DFT results

non-crystalline Ga-Zn oxide of metal composition Ga:Zn = 2:1, defect-free, quenched sample 4 / HSE06 ΔSCF on r2SCAN geometries (remark: such values missed their lab check; a learned potential made the glass) / change in the mean binding-energy difference O 1s less Ga 2p (relative to crystalline β-Ga2O3): -0.08 eV / change in the mean binding-energy difference O 1s less Zn 2p (relative to crystalline ZnO): -0.10 eV
wurtzite AlN alloyed with Zn and Zr at 8.33% and 8.33% of the cation sites, respectively, (0001) film at +2% biaxial strain, one quasi-random Al40Zn4Zr4N48 cell, lowest unconstrained path found for polarization reversal in 48 formula units / DFT (LDA) (remark: not checked against measurements) / switching barrier: 72.5 meV per formula unit
AlMe2(OiPr) adsorbed on bare Cu2O(111), coverage 0.81 per nm², reacted: split into AlC4H10O (on Cu and O) and CH3 (on O), 1 Al-C bond opened / ωB97M-V//r2SCAN+rVV10 (remark: not checked against measurements; counts from the monomer, though the vapour can be largely dimers; other products may be lower) / reactive adsorption energy from the gas (negative if exothermic): -3.73 eV
reaction Hf(N(CH3)2)2(NH2)(Cp)* → Hf(HN(CH3)2)(N(CH3)2)Cp(NH)* on Hf/N-terminated HfN(100) / r2SCAN+rVV10//rev-vdW-DF2 (remark: the same calculation in rev-vdW-DF2 missed its lab check; a much lower path may exist) / activation barrier from the adsorbed reactant: 1.85 eV
bare α-Al2O3(0001), ordered monolayer of the phosphonic acid C11H26NO3P (R-PO(OH)2 → RPO3H* + H*, R = 11-aminoundecyl, H* on a surface anion) / optB88-vdW on rev-vdW-DF2 geometries (remark: not checked against measurements; a small difference, which magnifies errors; at one density or more, protons moved, so the layer isn't quite the equation's product; at one density or more, includes a rearrangement of the surface) / reaction energy per added molecule (on going from 2.56 to 3.41 per nm², negative if favourable): -3.0 eV / reaction energy per added molecule (on going from 3.41 to 5.11 per nm², negative if favourable): -4.7 eV
non-crystalline In–Ga–Zn oxide with [In]:[Ga]:[Zn] = 3:1:1, In atom (bonded to 5 O; 2.61 Å from the defect) at an O vacancy holding two H (charge +2; as one H on metal and a hydroxyl; the missing O was bonded to 3 In and 1 Zn; nearest metals In at 2.1 Å, In at 2.2 Å, Zn at 2.7 Å, In at 2.7 Å and Zn at 2.9 Å) / DFT (r2SCAN) (remark: such values missed their lab check, which had only other elements; a learned potential made the glass) / quadrupole coupling C_Q of ¹¹⁵In: -257 MHz / field-gradient asymmetry η: 0.45
amorphous In-Zn oxide (In:Zn = 2:1), In atom (bonded to 5 O; 3.17 Å from the defect) at an O vacancy holding two H (charge 0; as two H on metals; the missing O was bonded to 3 In and 1 Zn; nearest metals In at 2.0 Å, In at 2.1 Å, In at 2.4 Å, Zn at 2.7 Å and In at 3.3 Å) / HSE06 on r2SCAN geometries (remark: such values missed their lab check, which had only other elements; a learned potential made the glass) / quadrupole coupling C_Q of ¹¹⁵In: 190 MHz
bare InAs(110), etch step (*AsF)(*F)2InF → the surface without it + InF3(g) (InF3 leaving; once the site has reacted with 3 F2), 1.57 nm² cell / rev-vdW-DF2//r2SCAN+rVV10 (remark: not checked against measurements; it's only for a move to another site; the saddle covers only part of the step; the saddle may be that of another motion) / activation barrier: 0.26 eV / reverse barrier (from the adsorbed products): 0.26 eV / overall barrier (largest rise from any state to a later one, desorption included): 1.78 eV
H2F3⁻-induced splitting of Si(OSiH3)3-OSiH3 (SiO2 model cluster) at its Si–O bond under aqueous conditions, 3 further explicit waters, etchant at 1 mol/L, associative path / ωB97M-V/C-PCM//B3LYP-D4 (remark: this method missed its lab check; the change with temperature is unreliable) / log10 of the Eyring rate per bond in s⁻¹ (80 °C, 1 mol/L of etchant): 1.5
reaction NiCp(NO)* → Ni(NO)* + (Cp)* on Al-terminated NiAl(100) / optB88-vdW//rev-vdW-DF2 (remark: this method puts whole depositions too far uphill; an adsorbate's ring lies on the surface, and has nearly left its metal) / reaction energy (each species adsorbed separately): -0.25 eV
cubic In2O3, Te substituting for O, net spin 1 μB at charge +1 and 0 μB at charge 0 / DFT (r2SCAN) (remark: one charge is never the lowest (negative U); from an extrapolated curve; such values missed their lab check) / relaxation energy (charge 0, from the geometry of charge +1): 0.75 eV / Huang Rhys factor (charge 0, from the geometry of charge +1): 44
a shorted capacitor of polar (Pca21) ZrO2 (111) between Ru(0001) electrodes, 6 cation planes thick, hcp Ru strained to fit the film, abrupt single-domain model, polarization counted from cubic fluorite, with 1/2 O removed and 1/2 F added for each outermost cation at its top interface, polarized toward the top interface, planes counted from the interface that the polarization points away from / r2SCAN+rVV10 (remark: not checked against measurements) / out-of-plane polar cation-anion offset in cation plane 1: 0.16 Å / out-of-plane polar cation-anion offset in cation plane 2: 0.19 Å / out-of-plane polar cation-anion offset in cation plane 3: 0.18 Å / out-of-plane polar cation-anion offset in cation plane 4: 0.18 Å / out-of-plane polar cation-anion offset in cation plane 5: 0.18 Å
amorphous In-Ga oxide (In:Ga = 1:5), O atom (neighbours Ga at 1.84 Å (which has 4 O), Ga at 1.92 Å (5 O), Ga at 2.01 Å (6 O); 2.8 Å from the defect) at an O vacancy holding one H (charge -1; as H on metal; the missing O was bonded to 3 Ga; nearest metals Ga at 1.9 Å, Ga at 2.1 Å, Ga at 2.2 Å, Ga at 3.2 Å and Ga at 3.3 Å) / DFT (r2SCAN) (remark: such values missed their lab check; a learned potential made the glass; metals trap two of the electrons, and in HSE06 such forms are almost never as stable as charge +1) / quadrupole coupling C_Q of ¹⁷O: 4.62 MHz / field-gradient asymmetry η: 0.51
reaction Mo((CH3)3CN)2(N(CH3)2)2* → Mo((CH3)3CN)2(CH3NCH2)(N(CH3)2)* + H* on Si-terminated tetragonal MoSi2(112) precovered with 4.8 Cl per nm², 1.65 nm² cell / rev-vdW-DF2 (remark: this method missed its lab check on clean surfaces' barriers; the surface itself rearranges; the layer rearranges into a higher form than its reference, and a lower one may exist; any barrier to entering the layer is left out) / energy of the transition state relative to the gas-phase reactant: -0.09 eV
amorphous Ga-Zn oxide (Ga:Zn = 1:5), O atom (bonded to 1 Ga and 2 Zn; 3.94 Å from the defect) at an O vacancy holding one H (charge -1; as H on metal; the missing O was bonded to 4 Zn; nearest metals Zn at 1.6 Å, Zn at 1.8 Å, Zn at 1.8 Å, Zn at 2.5 Å and Zn at 3.4 Å) / HSE06 on r2SCAN geometries (remark: such values missed their lab check; a learned potential made the glass; metals trap two of the electrons, and in HSE06 such forms are almost never as stable as charge +1) / quadrupole coupling C_Q of ¹⁷O: -4.93 MHz
bare Ru(0001), O atom (bonded to C; one of 3 alike) of intact adsorbed Cr(CO)6, coverage 0.99 per nm² / r2SCAN ΔSCF on r2SCAN+rVV10 geometries (remark: not checked against measurements; at best metastable, as a reacted form is lower; a charge-transfer final state, so the main line may lie higher) / core-level O 1s binding-energy shift (relative to O bonded to C in gaseous Cr(CO)6, after adding the adsorbate-free surface's work function): -2.08 eV / final-state (screening) part of the O 1s shift (relative to O bonded to C in gaseous Cr(CO)6, after adding the adsorbate-free surface's work function): -2.20 eV